{"formula": "H-decorated V_O near the interface between the (001) face of monoclinic HfO2 and amorphous SiO2", "case": "1.5 Å from interface 1 in m-HfO2", "xc": "r2SCAN meta-GGA", "remark": "one site in one model; a metastable level in HSE06; the defect moves or rebonds away from this site; includes a wider rearrangement of the stack; the same calculation in HSE06 missed its lab check", "CTL (0/-1) relative to the m-HfO2 VBM [eV]": 3.78}